Calculated properties

RPBE on rescaled r2SCAN geometries predicts that a free-standing (110) nanofilm (thickness 0.68 nm) of Ir (Fm-3m) (5 atomic layers, with 9.5 F atoms/nm² adsorbed in an ordered layer on the top face, 300 K, current along [1-10]) (remark: not checked against measurements; functionals differ widely on its moments) has a width-normalized ballistic conductance at ΔEF = -0.2 eV of 10.8 G₀/nm, a width-normalized ballistic conductance at ΔEF = -0.1 eV of 11.7 G₀/nm, a width-normalized ballistic conductance at ΔEF = +0.1 eV of 12.8 G₀/nm and a width-normalized ballistic conductance at ΔEF = +0.2 eV of 11.4 G₀/nm.
RPBE on rescaled r2SCAN geometries predicts that a free-standing 3.04 nm thick (100) film of Cu (Fm-3m) (17 atomic layers, 300 K, current along [011]) (remark: not checked against measurements) has a width-normalized ballistic conductance at ΔEF = -0.2 eV of 42.7 G₀/nm, a width-normalized ballistic conductance at ΔEF = -0.1 eV of 43.1 G₀/nm, a width-normalized ballistic conductance at ΔEF = +0.1 eV of 45.5 G₀/nm and a width-normalized ballistic conductance at ΔEF = +0.2 eV of 45.6 G₀/nm.
PBEsol on rescaled r2SCAN geometries predicts that a free-standing (110) nanofilm (thickness 0.67 nm) of Mo (Im-3m) (3 atomic layers, with 7.1 Cl atoms/nm² adsorbed in an ordered layer on the top face, 300 K, current along [1-1-1]) (remark: not checked against measurements; the adsorbed atoms are so close that they probably repel and overlap) has a width-normalized ballistic conductance of 10.0 G₀/nm, a ballistic electrical conductance divided by cross-section area of 1.17 ×10¹⁵ S/m², a specific ballistic conductance (G/A) divided by its bulk value of 0.906, a conductivity relative to bulk at the same constant relaxation time of 0.501 and a ballistic conductance normalized to the clean-film value in the same crystallographic direction of 0.711.
PBEsol + non-self-consistent spin-orbit coupling on rescaled r2SCAN geometries predicts that a free-standing (111) nanofilm (thickness 0.88 nm) of Rh (Fm-3m) (4 atomic layers, 300 K, current along [10-1]) (remark: not checked against measurements) has a width-normalized ballistic conductance at ΔEF = -0.2 eV of 22.3 G₀/nm, a width-normalized ballistic conductance at ΔEF = -0.1 eV of 21.7 G₀/nm, a width-normalized ballistic conductance at ΔEF = +0.1 eV of 20.3 G₀/nm and a width-normalized ballistic conductance at ΔEF = +0.2 eV of 19.8 G₀/nm.
r2SCAN gives a free-standing (001) nanofilm (thickness 1.17 nm) of TaAs (I41md) (8 atomic layers, unlike faces with the top one Ta-terminated, 300 K, current along the less conductive in-plane <100> axis) (remark: not checked against measurements; a lower magnetic state may have been missed; magnetic here, unlike the bulk, perhaps spuriously) a width-normalized ballistic conductance of 3.52 G₀/nm, a ballistic electrical conductance divided by cross-section area of 0.233 ×10¹⁵ S/m², a specific ballistic conductance (G/A) divided by its bulk value of 5.71, a conductivity relative to bulk at the same constant relaxation time of 3.74 and a percentage of ballistic conductance carried by majority-spin electrons of 55 %.
PBEsol + non-self-consistent spin-orbit coupling on rescaled r2SCAN geometries predicts that a free-standing (110) nanofilm (thickness 0.47 nm) of Nb (Im-3m) (2 atomic layers, 300 K, current along [001]) (remark: not checked against measurements) has a width-normalized ballistic conductance of 12.6 G₀/nm, a ballistic electrical conductance divided by cross-section area of 2.11 ×10¹⁵ S/m², a specific ballistic conductance (G/A) divided by its bulk value of 1.07 and a conductivity relative to bulk at the same constant relaxation time of 1.04.
RPBE on rescaled r2SCAN geometries predicts that a free-standing (100) nanofilm (thickness 2.33 nm) of TiN (Fm-3m) (11 atomic layers, 300 K, current along [011]) (remark: not checked against measurements) has a width-normalized ballistic conductance of 36.1 G₀/nm, a ballistic electrical conductance divided by cross-section area of 1.19 ×10¹⁵ S/m², a specific ballistic conductance (G/A) divided by its bulk value of 0.967 and a conductivity relative to bulk at the same constant relaxation time of 0.931.
PBEsol on rescaled r2SCAN geometries predicts that a free-standing (001) nanofilm (thickness 2.34 nm) of TiSi2 (Fddd) (with a the shortest axis and c the longest, 11 atomic layers, 300 K, current along [1-10]) (remark: not checked against measurements) has a width-normalized ballistic conductance at ΔEF = -0.2 eV of 14.5 G₀/nm, a width-normalized ballistic conductance at ΔEF = -0.1 eV of 13.1 G₀/nm, a width-normalized ballistic conductance at ΔEF = +0.1 eV of 12.4 G₀/nm and a width-normalized ballistic conductance at ΔEF = +0.2 eV of 13.7 G₀/nm.
r2SCAN predicts that a free-standing (11-20) nanofilm (thickness 1.76 nm) of Ru (P63/mmc) (13 atomic layers, 300 K, current along [0001]) (remark: not checked against measurements; magnetic here, unlike the bulk, perhaps spuriously; functionals differ widely on its moments) has a width-normalized ballistic conductance at ΔEF = -0.2 eV of 24.9 G₀/nm, a width-normalized ballistic conductance at ΔEF = -0.1 eV of 24.5 G₀/nm, a width-normalized ballistic conductance at ΔEF = +0.1 eV of 24.6 G₀/nm and a width-normalized ballistic conductance at ΔEF = +0.2 eV of 26.5 G₀/nm.
PBEsol on rescaled r2SCAN geometries predicts that a free-standing (110) nanofilm (thickness 1.13 nm) of CoSi2 (Fm-3m) (6 atomic layers, 300 K, current along [001]) (remark: not checked against measurements) has a width-normalized ballistic conductance at ΔEF = -0.2 eV of 6.31 G₀/nm, a width-normalized ballistic conductance at ΔEF = -0.1 eV of 5.45 G₀/nm, a width-normalized ballistic conductance at ΔEF = +0.1 eV of 7.02 G₀/nm and a width-normalized ballistic conductance at ΔEF = +0.2 eV of 8.39 G₀/nm.
PBEsol + non-self-consistent spin-orbit coupling on rescaled r2SCAN geometries predicts that a free-standing 1.75 nm thick (0001) film of MoP (P-6m2) (11 atomic layers, both faces Mo-terminated, with 5.5 O atoms/nm² adsorbed in an ordered layer on the top face, 300 K, current along [11-20]) (remark: not checked against measurements) has a width-normalized ballistic conductance of 11.8 G₀/nm, a ballistic electrical conductance divided by cross-section area of 0.526 ×10¹⁵ S/m², a specific ballistic conductance (G/A) divided by its bulk value of 0.839, a conductivity relative to bulk at the same constant relaxation time of 0.515 and a ballistic conductance normalized to the clean-film value in the same crystallographic direction of 0.858.
RPBE on rescaled r2SCAN geometries gives a free-standing (110) nanofilm (thickness 1.42 nm) of NiAl (Pm-3m) (7 atomic layers, 300 K, current along [001]) (remark: not checked against measurements) a width-normalized ballistic conductance of 17.5 G₀/nm, a ballistic electrical conductance divided by cross-section area of 0.942 ×10¹⁵ S/m², a specific ballistic conductance (G/A) divided by its bulk value of 0.976 and a conductivity relative to bulk at the same constant relaxation time of 0.779.
RPBE on rescaled r2SCAN geometries predicts that a free-standing (110) nanofilm (thickness 2.33 nm) of IrAl (Pm-3m) (11 atomic layers, 300 K, current along [1-10]) (remark: not checked against measurements) has a width-normalized ballistic conductance at ΔEF = -0.2 eV of 9.13 G₀/nm, a width-normalized ballistic conductance at ΔEF = -0.1 eV of 8.31 G₀/nm, a width-normalized ballistic conductance at ΔEF = +0.1 eV of 8.00 G₀/nm and a width-normalized ballistic conductance at ΔEF = +0.2 eV of 9.49 G₀/nm.
PBEsol on rescaled r2SCAN geometries predicts that a free-standing (110) nanofilm (thickness 1.05 nm) of RhAl (Pm-3m) (5 atomic layers, 300 K, current along [001]) (remark: not checked against measurements) has a width-normalized ballistic conductance of 9.14 G₀/nm, a ballistic electrical conductance divided by cross-section area of 0.674 ×10¹⁵ S/m², a specific ballistic conductance (G/A) divided by its bulk value of 1.40 and a conductivity relative to bulk at the same constant relaxation time of 1.21.
r2SCAN predicts that a free-standing (100) nanofilm (thickness 0.5 nm) of NbP (I41md) (3 atomic layers, 300 K, current along [001]) (remark: not checked against measurements; magnetic here, unlike the bulk, perhaps spuriously; functionals differ widely on its moments) has a width-normalized ballistic conductance at ΔEF = -0.2 eV of 1.59 G₀/nm, a width-normalized ballistic conductance at ΔEF = -0.1 eV of 1.58 G₀/nm, a width-normalized ballistic conductance at ΔEF = +0.1 eV of 1.06 G₀/nm and a width-normalized ballistic conductance at ΔEF = +0.2 eV of 1.19 G₀/nm.
RPBE on rescaled r2SCAN geometries gives a free-standing (100) nanofilm (thickness 1.3 nm) of TiSi (Pnma) (16 atomic layers, both faces Ti-terminated and cut 0.86 Å above the next Si layer, 300 K, current along [001]) (remark: not checked against measurements; very sensitive to the Fermi level) a width-normalized ballistic conductance of 3.28 G₀/nm, a ballistic electrical conductance divided by cross-section area of 0.193 ×10¹⁵ S/m², a specific ballistic conductance (G/A) divided by its bulk value of 0.824 and a conductivity relative to bulk at the same constant relaxation time of 0.488.
PBEsol + non-self-consistent spin-orbit coupling on rescaled r2SCAN geometries predicts that a free-standing (001) nanofilm (thickness 0.78 nm) of MoSi2 (I4/mmm) (6 atomic layers, both faces Si-terminated and cut 1.29 Å above the next Mo layer, 300 K, current along [110]) (remark: not checked against measurements; very sensitive to the Fermi level) has a width-normalized ballistic conductance at ΔEF = -0.2 eV of 7.56 G₀/nm, a width-normalized ballistic conductance at ΔEF = -0.1 eV of 5.02 G₀/nm, a width-normalized ballistic conductance at ΔEF = +0.1 eV of 5.93 G₀/nm and a width-normalized ballistic conductance at ΔEF = +0.2 eV of 6.67 G₀/nm.
PBEsol on rescaled r2SCAN geometries predicts that a free-standing 2.99 nm thick (111) film of Al (Fm-3m) (13 atomic layers, 300 K, current along [10-1]) (remark: not checked against measurements) has a width-normalized ballistic conductance at ΔEF = -0.2 eV of 47.7 G₀/nm, a width-normalized ballistic conductance at ΔEF = -0.1 eV of 45.1 G₀/nm, a width-normalized ballistic conductance at ΔEF = +0.1 eV of 46.3 G₀/nm and a width-normalized ballistic conductance at ΔEF = +0.2 eV of 48.5 G₀/nm.
r2SCAN predicts that a free-standing (111) nanofilm (thickness 3.07 nm) of Al3Sc (Pm-3m) (13 atomic layers, with 3.5 H atoms/nm² adsorbed in an ordered layer on the top face, 300 K, current along [10-1]) (remark: not checked against measurements) has a width-normalized ballistic conductance at ΔEF = -0.2 eV of 15.5 G₀/nm, a width-normalized ballistic conductance at ΔEF = -0.1 eV of 14.1 G₀/nm, a width-normalized ballistic conductance at ΔEF = +0.1 eV of 15.3 G₀/nm and a width-normalized ballistic conductance at ΔEF = +0.2 eV of 14.8 G₀/nm.
r2SCAN predicts that a free-standing (100) nanofilm (thickness 1.04 nm) of RuAl (Pm-3m) (7 atomic layers, both faces Al-terminated, with 5.6 H atoms/nm² adsorbed in an ordered layer on the top face, 300 K, current along [010]) (remark: not checked against measurements) has a width-normalized ballistic conductance at ΔEF = -0.2 eV of 11.6 G₀/nm, a width-normalized ballistic conductance at ΔEF = -0.1 eV of 11.7 G₀/nm, a width-normalized ballistic conductance at ΔEF = +0.1 eV of 8.78 G₀/nm and a width-normalized ballistic conductance at ΔEF = +0.2 eV of 7.81 G₀/nm.
r2SCAN gives a free-standing (100) nanofilm (thickness 1.1 nm) of CuAl2 (I4/mcm) (11 atomic layers, both faces Al-terminated and cut 1.09 Å above the next Al layer, 300 K, current along [001]) (remark: not checked against measurements) a width-normalized ballistic conductance at ΔEF = -0.2 eV of 15.0 G₀/nm, a width-normalized ballistic conductance at ΔEF = -0.1 eV of 14.5 G₀/nm, a width-normalized ballistic conductance at ΔEF = +0.1 eV of 13.6 G₀/nm and a width-normalized ballistic conductance at ΔEF = +0.2 eV of 13.7 G₀/nm.
PBEsol + non-self-consistent spin-orbit coupling on rescaled r2SCAN geometries predicts that a free-standing (111) nanofilm (thickness 0.75 nm) of Mo3Al (Pm-3n) (11 atomic layers, both faces Al-terminated, 300 K, current along [1-21]) (remark: not checked against measurements) has a width-normalized ballistic conductance of 2.21 G₀/nm, a ballistic electrical conductance divided by cross-section area of 0.230 ×10¹⁵ S/m², a specific ballistic conductance (G/A) divided by its bulk value of 0.457 and a conductivity relative to bulk at the same constant relaxation time of 0.109.
RPBE on rescaled r2SCAN geometries predicts that a free-standing 2.38 nm thick (111) film of Au (Fm-3m) (10 atomic layers, 300 K, current along [10-1]) (remark: not checked against measurements) has a width-normalized ballistic conductance of 27.2 G₀/nm, a ballistic electrical conductance divided by cross-section area of 0.869 ×10¹⁵ S/m², a specific ballistic conductance (G/A) divided by its bulk value of 0.996 and a conductivity relative to bulk at the same constant relaxation time of 0.966.
RPBE on rescaled PBEsol geometries gives a free-standing 0.42 nm thick (100) film of CoAl (Pm-3m) (3 atomic layers, both faces Al-terminated, 300 K, current along [011]) (remark: not checked against measurements) a width-normalized ballistic conductance at ΔEF = -0.2 eV of 4.33 G₀/nm, a width-normalized ballistic conductance at ΔEF = -0.1 eV of 4.56 G₀/nm, a width-normalized ballistic conductance at ΔEF = +0.1 eV of 5.54 G₀/nm and a width-normalized ballistic conductance at ΔEF = +0.2 eV of 6.00 G₀/nm.
r2SCAN gives a free-standing (100) nanofilm (thickness 1.46 nm) of PtAl (P213) (12 atomic layers, both faces Al/Pt-terminated and cut 0.92 Å above the next Al/Pt layer, 300 K, current along the more conductive in-plane <100> axis) (remark: not checked against measurements) a width-normalized ballistic conductance of 4.88 G₀/nm, a ballistic electrical conductance divided by cross-section area of 0.258 ×10¹⁵ S/m², a specific ballistic conductance (G/A) divided by its bulk value of 1.28 and a conductivity relative to bulk at the same constant relaxation time of 1.17.
PBEsol on rescaled r2SCAN geometries gives a free-standing 1.79 nm thick (100) film of NiSi (Pnma) (28 atomic layers, both faces Si-terminated and cut 0.87 Å above the next Ni layer, 300 K, current along [001]) (remark: not checked against measurements) a width-normalized ballistic conductance of 10.0 G₀/nm, a ballistic electrical conductance divided by cross-section area of 0.434 ×10¹⁵ S/m², a specific ballistic conductance (G/A) divided by its bulk value of 0.849 and a conductivity relative to bulk at the same constant relaxation time of 0.409.
r2SCAN predicts that a free-standing 0.66 nm thick (100) film of CoSi (P213) (12 atomic layers, both faces Co/Si-terminated and cut 0.87 Å above the next Co/Si layer, with 5.2 N atoms/nm² adsorbed in an ordered layer on the top face, 300 K, current along the more conductive in-plane <100> axis) (remark: not checked against measurements; magnetic here, unlike the bulk, perhaps spuriously; functionals differ widely on its moments) has a width-normalized ballistic conductance of 2.25 G₀/nm, a ballistic electrical conductance divided by cross-section area of 0.265 ×10¹⁵ S/m², a specific ballistic conductance (G/A) divided by its bulk value of 4.04, a conductivity relative to bulk at the same constant relaxation time of 5.81, a percentage of ballistic conductance carried by majority-spin electrons of 72 % and a ballistic conductance normalized to the clean-film value in the same crystallographic direction of 0.653.
r2SCAN gives a free-standing (110) nanofilm (thickness 1.87 nm) of Ta (Im-3m) (8 atomic layers, 300 K, current along [001]) (remark: not checked against measurements) a width-normalized ballistic conductance of 39.6 G₀/nm, a ballistic electrical conductance divided by cross-section area of 1.64 ×10¹⁵ S/m², a specific ballistic conductance (G/A) divided by its bulk value of 0.932 and a conductivity relative to bulk at the same constant relaxation time of 0.841.
PBEsol on rescaled r2SCAN geometries predicts that a free-standing (111) nanofilm (thickness 1.24 nm) of NiSi2 (Fm-3m) (12 atomic layers, both faces Si-terminated and cut 0.78 Å above the next Ni layer, with 8 Cl atoms/nm² adsorbed in an ordered layer on the top face, 300 K, current along [10-1]) (remark: not checked against measurements) has a width-normalized ballistic conductance at ΔEF = -0.2 eV of 8.04 G₀/nm, a width-normalized ballistic conductance at ΔEF = -0.1 eV of 7.64 G₀/nm, a width-normalized ballistic conductance at ΔEF = +0.1 eV of 8.19 G₀/nm and a width-normalized ballistic conductance at ΔEF = +0.2 eV of 8.88 G₀/nm.
PBEsol gives a free-standing (111) nanofilm (thickness 1.81 nm) of Pt (Fm-3m) (8 atomic layers, 300 K, current along [1-21]) (remark: not checked against measurements) a width-normalized ballistic conductance at ΔEF = -0.2 eV of 42.0 G₀/nm, a width-normalized ballistic conductance at ΔEF = -0.1 eV of 44.7 G₀/nm, a width-normalized ballistic conductance at ΔEF = +0.1 eV of 36.3 G₀/nm and a width-normalized ballistic conductance at ΔEF = +0.2 eV of 30.0 G₀/nm.
RPBE on rescaled r2SCAN geometries predicts that a free-standing (11-20) nanofilm (thickness 1.76 nm) of TaN (P-6m2) (12 atomic layers, 300 K, current along [0001]) (remark: not checked against measurements) has a width-normalized ballistic conductance at ΔEF = -0.2 eV of 6.64 G₀/nm, a width-normalized ballistic conductance at ΔEF = -0.1 eV of 6.34 G₀/nm, a width-normalized ballistic conductance at ΔEF = +0.1 eV of 5.17 G₀/nm and a width-normalized ballistic conductance at ΔEF = +0.2 eV of 6.00 G₀/nm.
r2SCAN predicts that a free-standing (001) nanofilm (thickness 1.77 nm) of NbAs (I41md) (12 atomic layers, unlike faces with the top one Nb-terminated, with 8.3 H atoms/nm² adsorbed in an ordered layer on the top face, 300 K, current along the less conductive in-plane <100> axis) (remark: not checked against measurements; magnetic here, unlike the bulk, perhaps spuriously; functionals differ widely on its moments) has a width-normalized ballistic conductance at ΔEF = -0.2 eV of 7.10 G₀/nm, a width-normalized ballistic conductance at ΔEF = -0.1 eV of 6.22 G₀/nm, a width-normalized ballistic conductance at ΔEF = +0.1 eV of 3.71 G₀/nm and a width-normalized ballistic conductance at ΔEF = +0.2 eV of 3.46 G₀/nm.